Simulation summary

With MACE-MPA-0 (machine-learned potential), we obtain for Ga$_{2}$PBi [No. 160] a mean atomic volume of 26.8 Å3/atom. Calculations on ScTaPb$_{4}$ [No. 22] with r²SCAN (remark: doubtful: it includes the strain energy of another functional's geometry) yield a formation energy per atom of 0.15 eV/atom. Calculations on the (11$\bar{2}$0) face of YAlO$_{3}$ [No. 167] (5.3-Å-thick slab) with PBE yield a calculated E$_{g}$ (direct) of 3.948 eV. Calculations on LaPt$_{2}$GeSi [No. 129] with PBE yield a DOS near E$_{F}$ (about ±0.4 eV) of 0.516 states/eV per atom. Calculations on AgCu$_{5}$I$_{6}$ [No. 6] with GFN1-xTB (tight binding) yield a VRH shear modulus G of 15.38 GPa and an E$_{Hill}$ of 41.96 GPa. With PBEsol, we obtain for the (100) face of V$_{2}$RhCoGe$_{2}$ [No. 31] (5.6-Å-thick slab) a specific surface energy of 2.20 J m-2. With PBE, we obtain for the (010) face of VRuO$_{4}$ [No. 65] (10.0-Å-thick slab) a work function of 6.19 eV. With r²SCAN, we obtain for an As dopant on a S site (AsS) (next to 2 Cd and 2 Hg) in CdHg$_{4}$S$_{5}$ [No. 44] (doped with 10% arsenic) a lattice parameter along the a axis of 4.219 angstrom, a length of lattice vector b of 21.18 angstrom, a length of lattice vector c of 5.865 angstrom, an average bond length at the dopant site (4 nearest neighbors) of 2.565 angstrom and a volumetric strain based on volume per atom of 0.692 %. With SevenNet-0 (machine-learned potential), we obtain for the (010) face of Mg$_{5}$ZnO$_{6}$ [No. 65] (12.7-Å-thick slab) a specific surface energy of 0.84 J m-2. With LDA, we obtain for In$_{3}$GaTe$_{4}$ [No. 97] (remark: doubtful: it includes the strain energy of another functional's geometry) a ΔE$_{mix}$ vs. I4/mcm InTe and I4/mcm GaTe of 27.12 meV atom⁻¹. Calculations on a Co dopant on a Fe site (CoFe) in Sr$_{2}$RuFeO$_{6}$ [No. 225] (1 out of 4) with PBE (remark: not the ground state; doubtful) yield a DOS near E$_{F}$ (about ±0.4 eV) of 0.602 states/eV per atom, a spin polarization P close to the Fermi level of 22.20 %, a total magnetization of the cell of 13.71 Bohr magnetons and a largest local spin magnetic moment μ$_{spin}$ of 3.643 Bohr magnetons. With LDA, we obtain for a (101) film of TiSb$_{2}$ (≈11 Å thick, Sb → Sn substitution at the outermost Sb sites) a work function of 4.29 eV. Calculations on In$_{3}$AlGa$_{2}$Zn$_{3}$O$_{12}$ [No. 8] with MACE-MPA-0 (machine-learned potential) yield a VRH shear modulus G of 57.24 GPa, an E$_{Hill}$ of 152.7 GPa, a maximum zone-centre vibrational frequency of the computational cell of 611.5 1/cm and a ΔE$_{mix}$ vs. R3m InGaZnO$_{4}$ and R3m InAlZnO$_{4}$ of -2.379 meV atom⁻¹. Calculations on a sheet of SbBiSeTe2 [R3m] (2 layers) with HSE06@PBE yield a calculated E$_{gap}$ of 0.66 eV. With PBE+D3, we obtain for a sheet of Al$_{4}$Te$_{2}$SeS an electron affinity χ of 3.81 eV. Calculations on the (110) face of MgHfN$_{2}$ [No. 122] (6.9-Å-thick slab) with HSE06@PBE yield a calculated E$_{gap}$ of 2.23 eV. Calculations on the (010) face of LiCoF$_{4}$ [No. 14] (7.2-Å-thick slab) with HSE06 (remark: not the ground state) yield an electron affinity χ of 6.62 eV. Calculations on the (100) surface of MoGeSi [Pmn21] (8.4 Å film) with PBE (remark: doubtful: it includes the strain energy of another functional's geometry) yield a specific surface energy of 1.97 J m-2. Calculations on the (11-20) surface of Ag2TaNbO6 [R-3] (5.5 Å film) with LDA yield a VBM depth below vacuum of 5.99 eV. With r²SCAN, we obtain for the (100) face of LaOs$_{2}$Si$_{2}$ [No. 139] (4.2-Å-thick slab) a specific surface energy of 2.21 J m-2. With PET-OMat-S+D3(BJ) (machine-learned potential), we obtain for a sheet of Ga$_{4}$TeSe$_{2}$S [No. 10] (layer count 1) a cleaving energy of 0.29 J m-2. With WC, we obtain for the (010) face of C54 TiGe$_{2}$ (10.8-Å-thick slab) a work function of 4.60 eV. With SevenNet-l3i5 (machine-learned potential), we obtain for the (11$\bar{2}$0) face of TaMoC$_{2}$ [No. 187] (4.4-Å-thick slab) a specific surface energy of 2.98 J m-2. Calculations on a (11-20) film of GaAlSbBi (film thickness ~9 Å, plane indexed on the ordered lattice, As replacing the outermost Bi atoms) with PBE+D3(BJ) yield a VBM depth below vacuum of 4.72 eV.